Calculated properties

| compound | space group | method | computed band gap E_g [eV] |
|---|---|---|---|
| orthorhombic AlAs2K2Na | Ibam, No. 72 | HSE06 | 1.9 |